PBEsol ΔSCF on r²SCAN+rVV10 geometries gives a C atom (bonded to 3 H and Si; one of 2 alike) of intact adsorbed SiMe2(NMe2)2 on clean InP(110) (adsorption density 0.68 nm⁻²) (remark: not checked against measurements) a ΔEb(C 1s) vs. C bound to 3 H and one Si in gaseous (CH3)2Si[N(CH3)2]2 of -0.15 eV.
HSE06-D3//r²SCAN+rVV10 gives GaMe3 adsorbed on amorphous Si3N4 with 4.3 F and 4.3 NH per nm² (undissociated, 0.86 molecules/nm²) (remark: not checked against measurements; one small patch, and a learned potential made the glass; the surface is metastable, as it has a lower form) a binding energy to the surface (negative if bound) of -0.86 eV.
HSE06 hybrid DFT gives Ca on La's site next to a vacancy of O in rhombohedral LaAlO3 (R-3c) (in its lowest form at each charge) (remark: rough, as the host's stress is far from linear; the supercell may bias an open shell's anisotropy; not checked against measurements) a defect level E(+1/0) − Ev, hydrostatic strain with ΔV/V₀ = -1.5% of 3.807 eV, a defect level E(+1/0) − Ev, hydrostatic strain with ΔV/V₀ = +1.5% of 3.820 eV, a (+1/0) charge transition level above the VBM at +2% biaxial strain in the (001) plane of 3.750 eV, a CTL (+1/0) from the valence band edge at -1% strain, [100] uniaxial loading, most favourable orientation of 3.729 eV and a CTL (+1/0) from the valence band edge at +1% strain, [100] uniaxial loading, most favourable orientation of 3.782 eV.
r²SCAN ΔSCF on r²SCAN+rVV10 geometries predicts that a surface Zn atom (bonded to 4 O; 1.1 Å below the adsorbate-free surface's top heavy atom; one of 3 alike) beside reacted AlCl3 (split into AlCl2 (on O and Zn) and Cl (on Zn)) on hydroxylated wurtzite ZnO(0001), with 5.6 bridging OH per nm² (coverage 0.92 per nm²) (remark: its lab check passed, but had no case like this; the slab has an unscreened polarization field; the slab's own field lowers the top's lines by roughly 0.2 eV against the substrate's; its calibration, in a metal, may not carry over; other products may be lower) has a Zn 2p3/2 binding energy (referenced to the vacuum level of the adsorbate-free surface, calibrated to one measured line) of 1024.53 eV.
LDA on r²SCAN+rVV10 geometries predicts that a freestanding HfO₂ membrane with (001) faces and 6 cation layers, derived from the polar oIII polymorph (Pca2_1) (polar axis along c, 1×2 supercell (52 Å²) with 2 OH⁻ adsorbed on the positive surface and 2 H⁺ on the negative surface, 1 Ca substituting for Hf and 1 oxygen vacancy, dopants in the outermost cation layer of the negative polar surface) (remark: not checked against measurements; sensitive to the arrangement of H) has a doping-induced change in the vacuum level difference (positive polar surface minus negative polar surface) of -0.94 eV.
r²SCAN+rVV10//rev-vdW-DF2 predicts that the fragmentation of adsorbed Al(CH₃)F₂ into AlF₂ and CH₃ adspecies on Al-terminated Ni₂Al₃(101̄1) (remark: the same calculation in rev-vdW-DF2 missed its lab check) has an Ea from the adsorbed reactant of 0.90 eV and a transition-state level on the energy profile, with the gas-phase reactant as zero of -1.68 eV.
r²SCAN+rVV10 predicts that a capacitor at V = 0 (film: wurtzite Ga₀.₆₇Sc₀.₃₃N (0001), both electrodes: NiAl (001) with Ni termination) (8 cation planes thick, ordered alloy with zigzag chains of the rarer cation, CsCl-type NiAl strained to fit the film, abrupt single-domain model, at the interface that the polarization points away from) (remark: not checked against measurements) has a number of contacts per unit area between film Sc and electrode Ni atoms of 9.4 per nm², a closest Sc(film)···Ni(electrode) contact of 2.66 angstrom and a ⟨d⟩ of Sc(film)–Ni(electrode) contacts of 2.98 angstrom.
r2SCAN meta-GGA gives one impact of a neutral 50 eV Ar atom on clean Mo(110) surface (polar angle of incidence 75°, impact parameters of 1.83 Å and 1.43 Å with respect to two first-layer Mo atoms, surface temperature 0 K, evaluated when the force on the projectile peaks) (remark: not checked against measurements; one trajectory, not a mean) a potential energy change ΔE_pot from the resting slab and far-off projectile of 3.68 eV.